According to GAM, TiTa3V8 [#156] has an electronic DOS in a window of about ±0.4 eV centered on the Fermi energy of 1.383 states/eV per atom.

According to r²SCAN+D3(BJ)-ATM, a neutral Na_{Bi} center in Na2AcBiSe4 [#10] (32-atom cell, μ_i = μ_i(pure element)) has a defect formation enthalpy ΔH_f of 1.04 eV.

According to DFT (LDA), a sheet of ZrS2 [#166] (2 monolayers) has a cleavage energy E_cl of 0.16 J/m2.

At the DFT (r2SCAN) level, a Cl_{O} center (site 2 of 2) in V3MoO6 [#146] (1-in-24 replacement) (remark: doubtful) shows a length of lattice vector a of 5.031 Å, a length of lattice vector c of 14.44 Å, an average distance from the dopant site to its 4 nearest neighbors of 2.306 Å and an atomic volume change ΔΩ/Ω_0 of 2.907 %.

According to PBEsol+DMFT, a Pt_{Ni} center (14-fold site) in Ni2Ge [#194] (1-in-24 replacement) has a maximum PM-phase persistent d-shell moment of 0.110 μB and an instantaneous d-shell moment (maximum over sites) of 1.002 μB.

At the PET-OMat-S (machine-learned potential) level, Ag substituting for Pt in Fe2Pt [Fd-3m] (1 in 8) shows a substitutional energy of 1.03 eV.

According to MACE-MPA-0 (machine-learned potential), ScCoCuIn [#216] has a polycrystalline longitudinal sound velocity of 4.685 km s⁻¹, a transverse wave speed c_T in a polycrystalline solid of 2.379 km s⁻¹ and a θ_D^el of 316.7 K.

According to rVV10, In substituting for Pt (site 3 of 3) in VPt3Se5Te3 [P3m1] (1 in 9) has an electronic DOS in a window of about ±0.4 eV centered on the Fermi energy of 0.484 states/eV per atom, a spin polarisation near the Fermi level of 38.50 %, a total magnetic moment per cell of 4.24 μB and a maximum local spin moment of 1.678 μB.